With PBEsol on HSE06 geometries, we obtain for substitutional Ir on the Ga site (Ir_Ga) in GaN (gallium(III) nitride) (charge -1, spin 3/2, about C3v symmetry, nucleus: Ga with 4 N at 1.90 to 1.97 Å, 3.15 Å from the atom with the most spin, mean of 3 alike) (remark: the isotropic part lacks core polarization) an isotropic ⁶⁹Ga hyperfine coupling a of 16.2 MHz and an axial ⁶⁹Ga hyperfine coupling b (A∥ = a + 2b) of -0.98 MHz.
Calculations on the S–N complex (S_O–N_O) in monoclinic gallia (charge 0, spin 1/2, on the O site with 3 Ga at a mean 1.91 Å and the O site with 3 Ga at a mean 1.87 Å, about C1 symmetry, nucleus: Ga with 3 O at 1.84 to 1.87 Å and 1 N at 1.89 Å, 1.89 Å from the atom with the most spin) with HSE06 (remark: this charge is never the stable one; the isotropic part lacks core polarization) yield an isotropic ⁶⁹Ga hyperfine coupling a of -119 MHz and an axial ⁶⁹Ga hyperfine coupling b (A∥ = a + 2b) of 2.93 MHz.
With DD-PBE0 on HSE06 geometries, we obtain for the vacancy–B complex (v_Ga–B_Ga) in GaAs (gallium(III) arsenide) (charge -2, spin 1/2, about Cs symmetry, nucleus: Ga with 4 As at 2.44 to 2.50 Å, 2.5 Å from the atom with the most spin, mean of 2 alike) (remark: the isotropic part lacks core polarization) an isotropic ⁶⁹Ga hyperfine coupling a of -32.2 MHz and an axial ⁶⁹Ga hyperfine coupling b (A∥ = a + 2b) of 3.53 MHz.